Simulation summary

With DFT-HSE06, we obtain for Ag2VO2(PO4) (silver vanadium phosphorus oxide) (space group C2/m, no. 12) a theoretical smallest direct band-gap energy E_g,dir of 3.34 eV and a theoretical band gap in the presence of spin-orbit coupling of 3.22 eV. With DFT-HSE06, we obtain for Cu2HoGdO4 (space group P-3m1, no. 164) (remark: 4f levels left out) a theoretical smallest direct band-gap energy E_g,dir of 4.03 eV.